Calculated properties

## beta-Si3N4, selenium substituting for nitrogen, charge +2, spin 1/2, on the N site with 3 Si at a mean 1.73 Å, about C3h symmetry, nucleus: Se with 3 Si at 2.25 Å, part of the defect and with the most spin
DFT-HSE06 results
remark: the isotropic part lacks core polarization; in a test radical the isotropic part was over 25% off the all-electron value
principal ⁷⁷Se hyperfine value (smallest in size): -184 MHz
principal ⁷⁷Se hyperfine value (middle in size): -184 MHz
principal ⁷⁷Se hyperfine value (largest in size): 811 MHz